Calculated properties

Within PBE, the (10$\bar{1}$0) facet of 2H delafossite AuAlO$_2$ (thickness t = 5.1 Å) is found to have an ionization energy of 4.79 eV.
A two-dimensional crystal of WMoTe$_4$ (#8) (1L nanosheet) was studied in BLYP, where its ionization energy equals 4.53 eV.
The (11$\bar{2}$0) facet of CuGaS$_2$ (#156) (thickness t = 7.5 Å) was studied in PBEsol, where its ionization energy equals 5.24 eV.
The (11$\bar{2}$0) facet of ScAlN$_2$ (#156) (thickness t = 8.4 Å) was studied in PBE, where its ionization energy equals 4.27 eV.
Within r2SCAN, the (10$\bar{1}$0) facet of 6H-ZnS (thickness t = 10.8 Å) is found to have an ionization energy of 5.30 eV. Measurements on ZnS (phase not stated) find an ionisation energy of 7.5 eV (photothreshold).
The (110) surface of GaTaO4 (I41/amd) (6.8 Å film) was studied in HSE06@PBE, where its ionization energy equals 8.80 eV.
A two-dimensional crystal of r-BN (#160) (4 ML) was studied in HSE06 (remark: doubtful), where its ionization energy equals 6.28 eV.
Within PBEsol, the (110) facet of thortveitite-type Cd$_2$As$_2$O$_7$ (#12) (thickness t = 16.7 Å) is found to have an ionization energy of 7.29 eV.